First-principles data

At the r2SCAN+rVV10 level, RbAg$_2$IBr$_2$ (No. 11) shows a C46 of -0.3 GPa. According to r2SCAN meta-GGA, ScMg2In (P4/mmm) has a perceptual lightness L* of 78, a CIELAB a* of 1, a CIELAB b* of 8 and a C* value in CIELAB color space of 8. According to r2SCAN+rVV10, Sr2TlN (No. 63) has a formation enthalpy of -0.66 eV/atom. At the r2SCAN meta-GGA level, BaNbRuAs2 (I-4m2) shows a perceptual lightness L* of 69, a CIELAB a* of 2, a CIELAB b* of -3 and a C* value in CIELAB color space of 4. At the r2SCAN+rVV10 level, C$_4$H$_6$I$_2$S$_3$ (No. 14) shows a per-atom electron population of the occupied C(2p) states of 3.2, a per-atom electron population of the occupied H(1s) states of 0.7, an occupied H 1s band center relative to the valence band maximum of -5.64 eV, a per-atom electron population of the occupied S(3p) states of 4.0, a per-atom electron population of the occupied I(5p) states of 5.1 and an occupied I 5p band center relative to the valence band maximum of -1.41 eV. According to r2SCAN meta-GGA, Ta$_4$NiAs (No. 97) has an interband contribution to ε$_2$ at 3 eV of 17 and an interband contribution to ε$_2$ at 5 eV of 12. At the r2SCAN+rVV10 level, Rb2BiHBr6 (Cm) shows a volume per atom of 32.8 Å3/atom. According to r2SCAN meta-GGA, Ta$_2$NbIr (No. 225) has a density of states at the Fermi level with spin-orbit coupling of 0.22 per eV per atom and a spin-orbit-corrected cohesive energy E$_{coh}$ of 7.41 eV/atom.